Calculated properties

NbHfAs (P4/nmm) was studied in AM05 (remark: doubtful: it includes the strain energy of another functional's geometry), where its energy of formation equals -0.76 eV per atom. SnPb$_{6}$Se$_{7}$ (I4/mmm) was studied in PBEsol, where its energy of formation equals -0.53 eV per atom. PtSr$_{2}$H$_{4}$ (I4/mmm) was studied in RPA@r²SCAN, where its energy of formation equals -0.66 eV per atom. MgTiCu4 (F-43m) was studied in RPA@r²SCAN, where its energy of formation equals -0.05 eV per atom.